First-principles data

Formula  Space group  Functional  Computed electronic band gap [eV]
Tl2Cu3O4  C2/m  HSE06 hybrid DFT  2.0